Simulation summary

As measured, MgTiO3 (R-3) has a band gap of 3.7 eV (geikielite). With RPBE, we obtain for geikielite (MgTiO₃) (space group R3̄, #148) a computed smallest direct gap of 3.584 eV.